According to DFT-r2SCAN, Cr5 Ir6 V1 [Immm] has a bulk modulus B_0 of 239 GPa.
According to DFT-r2SCAN, Ca2 Mg7 [R3̄m] has a bulk modulus B_0 of 33 GPa.